{"formula": "bare Nb(110)", "case": "ordered monolayer of the carboxylic acid C11H5F17O2 (R-COOH → RCOO* + ½ H2, R = 1H,1H,2H,2H-perfluorodecyl), 3.26 molecules per nm², 1 per cell", "xc": "BEEF-vdW on rev-vdW-DF2 geometries", "remark": "this kind of calculation missed its lab check; such changes were mostly too negative; a carboxylate has bent over, and binds through its carbon too", "work function change upon coating [eV]": 0.84}
{"formula": "clean Co(0001) single-crystal surface", "case": "ordered monolayer of the amine C10H6F17N (R-NH2 → RNH2*, R = 1H,1H,2H,2H-perfluorodecyl), 2.72 molecules per nm², 1 per cell", "xc": "rev-vdW-DF2", "remark": "this kind of calculation missed its lab check; such changes were mostly too negative", "work function change upon coating [eV]": -1.12}